Computed values

Q: What does r2SCAN with spin–orbit coupling give for C$_{14}$H$_{12}$S$_{6}$ (No. 15)?
A: The valence-band spin splitting Δ$_{v}$ is 0.00 meV, the VB spin-splitting coefficient α is 0.00 eV Å, the CB spin splitting is 0.00 meV and the coefficient α of the linear-in-k spin splitting in the conduction band is 0.00 eV Å.

Task: estimate the HSE06 result for Bi2MgRuO6 (P21/c).
Answer: theoretical E$_{g}$ 2.12 eV

Task: estimate the r2SCAN result for Pb$_{3}$Yb$_{4}$O$_{12}$ (No. 2).
Answer: number of electrons in occupied 6s states per Pb atom 0.9, occupied Pb 6s band center relative to the valence band maximum -7.26 eV, number of electrons in occupied 6p states per Pb atom 0.9, occupied Pb 6p band center relative to the valence band maximum -3.76 eV, number of electrons in occupied 5d states per Yb atom 1.1 and occupied Yb 5d band center relative to the valence band maximum -3.05 eV

Task: estimate the r2SCAN+rVV10 result for C30H28N4 (P-1).
Answer: theoretical E$_{g}$ (direct) 3.30 eV

Task: estimate the r2SCAN result for ScPd8Sn2 (Immm).
Answer: heat of formation -0.61 eV atom⁻¹

Q: What does r2SCAN give for Y$_{6}$IrIn$_{2}$ (No. 38)?
A: The density of states at the Fermi level is 0.86 per eV per atom.

Task: estimate the r2SCAN+rVV10 shifted to the HSE06 gap result for C$_{17}$H$_{12}$N$_{2}$O (No. 2).
Answer: refractive index in the long-wavelength limit 1.92, electronic contribution to the dielectric constant 3.68, index of refraction at 589 nm 2.07, Δn (long-wavelength limit) 0.582, birefringence Δn at 589 nm 0.839 and direct-transition absorption onset at α = 1 × 10⁴ cm⁻¹ 2.93 eV

Q: What does r2SCAN give for Ce2Rh2Tl (P4/mbm)?
A: The number of electrons in occupied 6s states per Tl atom is 1.3, the E$_{F}$-referenced center of mass of the occupied Tl 6s partial DOS is -6.94 eV, the number of electrons in occupied 6p states per Tl atom is 1.9 and the E$_{F}$-referenced center of mass of the occupied Tl 6p partial DOS is -2.08 eV.

Q: What does r2SCAN give for Ag$_{2}$CO$_{3}$ (No. 15)?
A: The energy separation ΔE to the next valence band is 0.00 eV.

Task: estimate the r2SCAN+U result for Li$_{3}$Fe$_{2}$GaO$_{6}$ (No. 164).
Answer: minimum Ga–O interatomic distance 2.01 angstrom, minimum Fe–O interatomic distance 2.03 angstrom and minimum Li–O interatomic distance 2.14 angstrom

Task: estimate the r2SCAN result for TaMnRh$_{6}$ (No. 123).
Answer: absolute local spin moment on Mn including SOC 3.85 μB

Q: What does r2SCAN give for ZrPd$_{14}$In (No. 123)?
A: The optical absorption per unit volume of a small spherical particle in water between 400 and 700 nm is 15 μm²/μm³ and the optical absorption per unit volume of a small spherical particle in water between 700 and 1350 nm is 4.2 μm²/μm³.